{"compound": "a bilayer of WSiGeN4 (N-Si-N-W-N-Ge-N from the bottom) in AbBcBbA CaAbAaC stacking", "system": "sites lettered from the bottom, anions in capitals", "method": "LDA", "remark": "not checked against measurements", "ΔE w.r.t. AbBcBbA BcCaCcB stacking [meV per unit cell]": -6.61, "interlayer spacing d (between the facing atomic planes) [Å]": 2.893, "out-of-plane potential difference (top minus bottom, in vacuum) [mV]": -1146.9, "interlayer shear mode (SM) frequency for rigid layers [cm^-1]": 15.5, "rigid-layer LBM frequency [cm^-1]": 22.8}